DFT results

compound, symmetry, case, theory, point-defect relaxation volume from a 128-site supercell calculation [Å^3]
Al₃Ni, Pnma, "antisite–interstitial pair (Al_Ni + Ni_i), minimum-energy arrangement from the configurations searched", r2SCAN, 19.4